Ru3Ga in P63/mmc, (0001) face, 8.7 Å film | LDA | computed band gap 0.00 eV